r2SCAN run on Cu2HgGeTe2S2 (C2) finished: shear elastic modulus = 25 GPa, Young modulus = 66 GPa
r2SCAN+D4 run on monoclinic Pt3Se4 (No. 12) finished: shear elastic modulus = 20 GPa, Young modulus = 53 GPa
r2SCAN run on rhombohedral LaRhF6 (No. 148) finished: shear elastic modulus = 11 GPa, Young modulus = 27 GPa
r2SCAN run on monoclinic CuBSeS (No. 9) finished: shear elastic modulus = 61 GPa, Young modulus = 154 GPa
r2SCAN run on PtAlGe (F-43m) finished: shear elastic modulus = 31 GPa, Young modulus = 87 GPa
r2SCAN run on trigonal SrZn2Sb2 (No. 164) finished: shear elastic modulus = 19 GPa, Young modulus = 51 GPa
r2SCAN run on triclinic Li3CuNb4O12 (No. 1) finished: shear elastic modulus = 60 GPa, Young modulus = 156 GPa
r2SCAN run on trigonal SrZn2N2 (No. 164) finished: shear elastic modulus = 83 GPa, Young modulus = 203 GPa